Calculated properties

Within PBE+U, LiLaCr2O6 in Pmc21 is found to have a formation energy of -2.52 eV/atom.
Within DFT (PBE), klockmannite CuSe (P63/mmc before relaxation) is found to have a formation energy of -0.13 eV/atom. In experiments on it, the formation enthalpy is -39.5 kJ/mol (α, 298.15 K, direct synthesis calorimetry).
MgNi2-type TiCo$_{2}$ was studied in optB86b-vdW (remark: doubtful: it includes the strain energy of another functional's geometry), where its formation energy equals -0.34 eV/atom.
tetragonal CdZnSe$_{2}$ in P$\bar{4}$m2, No. 115 was studied in PBE+D3, where its formation energy equals -0.59 eV/atom.
Within BLYP, tetragonal LiLaTi$_{2}$O$_{6}$ in I$\bar{4}$2m, No. 121 is found to have a formation energy of -3.20 eV/atom.
Within revPBE+D3(BJ), trigonal Al$_{3}$PAs$_{2}$ in P3m1, No. 156 is found to have a formation energy of -0.44 eV/atom.
tetragonal GaSb$_{2}$PAs$_{2}$ in I$\bar{4}$m2, No. 119 was studied in PET-MAD-S 1.6 (machine-learned potential), where its formation energy equals 0.25 eV/atom.
Within PET-OMat-S (machine-learned potential), hexagonal MoAsI in P$\bar{6}$m2, No. 187 (remark: doubtful: it includes the strain energy of another functional's geometry) is found to have a formation energy of 0.26 eV/atom.
rhombohedral CsHgAs$_{3}$O$_{6}$ in R3, No. 146 was studied in DFT (r2SCAN), where its formation energy equals -1.24 eV/atom.
orthorhombic ZrTi$_{3}$Si$_{4}$ in Pmm2, No. 25 was studied in MACE-MPA-0 (machine-learned potential), where its formation energy equals -0.54 eV/atom.
Within DFT (r2SCAN), orthorhombic CdMg$_{3}$SeTe$_{3}$ in Pmm2, No. 25 (remark: doubtful: it includes the strain energy of another functional's geometry) is found to have a formation energy of -1.00 eV/atom.
TiPt2NiSi4 in Pm was studied in MACE-MPA-0 (machine-learned potential), where its formation energy equals -0.58 eV/atom.
monoclinic W$_{3}$Nb in P2/m, No. 10 was studied in PET-OMAD-S (machine-learned potential), where its formation energy equals -0.03 eV/atom.
hexagonal Li$_{5}$Ni$_{9}$P$_{7}$ in P$\bar{6}$, No. 174 was studied in DFT (PBE), where its formation energy equals -0.65 eV/atom.
NaCl-type MgTe (starting from the halite prototype) was studied in r²SCAN+D3(BJ) (remark: doubtful: it includes the strain energy of another functional's geometry), where its formation energy equals -1.00 eV/atom. In the lab, MgTe (wurtzite (B4), P63mc) shows a formation enthalpy of -208 kJ/mol (298 K).
Within WC, Mn6GaSnC2 in P4/mmm (remark: doubtful: it includes the strain energy of another functional's geometry) is found to have a formation energy of -0.11 eV/atom.
cubic Pt$_{3}$S$_{4}$ in Fd$\bar{3}$m, No. 227 was studied in DFT (PBE) (remark: doubtful: it includes the strain energy of another functional's geometry), where its formation energy equals -0.28 eV/atom.
monoclinic ZrPtS$_{2}$Se$_{2}$ in Pm, No. 6 was studied in PBE+D3(BJ), where its formation energy equals -0.89 eV/atom.
Within DFT (LDA), monoclinic ScInN$_{2}$ in Cm, No. 8 is found to have a formation energy of -1.09 eV/atom.
orthorhombic RuCoNiSi$_{6}$ in Imm2, No. 44 was studied in DFT (PBE) (remark: doubtful: it includes the strain energy of another functional's geometry), where its formation energy equals -0.38 eV/atom.
tetragonal ZrNbC$_{2}$ in P4/mmm, No. 123 was studied in DFT (PBE), where its formation energy equals -0.78 eV/atom.
orthorhombic ZrV$_{4}$N$_{5}$ in Immm, No. 71 was studied in PET-OMAD-S (machine-learned potential), where its formation energy equals -1.28 eV/atom.
orthorhombic Ga$_{3}$AlN$_{2}$Sb$_{2}$ in Cmm2, No. 35 was studied in DFT (LDA) (remark: doubtful: it includes the strain energy of another functional's geometry), where its formation energy equals -0.14 eV/atom.
Within DFT (PBE), In2Ga2As3Sb in Cm is found to have a formation energy of -0.22 eV/atom.
tetragonal CaTi$_{2}$S$_{4}$ in I4$_{1}$/amd, No. 141 was studied in PET-OMat-S (machine-learned potential), where its formation energy equals -1.48 eV/atom.
Within DFT (PBE), cubic V$_{3}$Cr$_{12}$Ni$_{8}$B$_{6}$ in Fm$\bar{3}$m, No. 225 is found to have a formation energy of -0.15 eV/atom.
Within vdW-DF, trigonal Cu$_{2}$ZnHfO$_{4}$ in P$\bar{3}$m1, No. 164 (remark: doubtful: it includes the strain energy of another functional's geometry) is found to have a formation energy of -1.67 eV/atom.
hexagonal SnMoS$_{4}$ in P$\bar{6}$m2, No. 187 was studied in PBE+D3(BJ), where its formation energy equals -0.52 eV/atom.
Within r²SCAN+D3(BJ), rhombohedral LaAgSeTe in R3m, No. 160 (remark: doubtful: it includes the strain energy of another functional's geometry) is found to have a formation energy of -1.29 eV/atom.
Within DFT (PBEsol), Pb3Si3N8 in P-6 (remark: doubtful: it includes the strain energy of another functional's geometry) is found to have a formation energy of 0.02 eV/atom.
Within DFT (PBE), monoclinic In$_{2}$GaAlSb$_{4}$ in Cm, No. 8 is found to have a formation energy of -0.12 eV/atom.
rhombohedral ZrNiSi$_{4}$ in R$\bar{3}$m, No. 166 was studied in PET-OMat-S (machine-learned potential), where its formation energy equals -0.40 eV/atom.